DFT results

r²SCAN+SOC gives tetragonal SrCuSeF (P4/nmm, No. 129) a valence spin splitting of 0.00 meV, a valence spin splitting coefficient α of 0.00 eV Å, a conduction spin splitting of 0.00 meV and a conduction spin splitting coefficient α of 0.00 eV Å.

r²SCAN+rVV10 gives Hg3HfS2Cl6 (P21/c) a quadrupole coupling size (S) of 14.4 MHz and a highest NQR line (S) of 7.24 MHz.

DFT (r2SCAN) gives monoclinic Np₂PuScP₄ (neptunium plutonium scandium phosphide) (P2/m, No. 10) a site moments (Pu) of 4.57 μB.

hybrid DFT (HSE06) predicts that RbBa2Cr2Cl11 (I4/mmm) has a calculated band gap of 3.89 eV.

DFT (r2SCAN) gives La8Ge5Se (I-4) a nearest neighbours (La–Ge) of 3.05 Å and a nearest neighbours (La–Se) of 3.10 Å.

DFT (r2SCAN) gives tetragonal MgSnMoO₆ (magnesium tin molybdenum oxide) (P4₂nm, No. 102) a bulk over shear modulus of 2.02, a longitudinal sound speed of 7.26 km/s, a transverse sound speed of 3.96 km/s, a mean sound speed of 4.42 km/s, a Debye temperature of 586 K and a minimum lattice thermal conductivity of 1.7 W/(m K).

hybrid DFT (HSE06) gives BiCm3Sn4O14 (R-3m) a calculated least direct gap of 4.13 eV and a calculated band gap with spin-orbit coupling of 3.38 eV.

DFT (r2SCAN) gives orthorhombic intermetallic Sc₃Mg₂Pd (Cmmm, No. 65) a volume of 21.4 Å³/atom.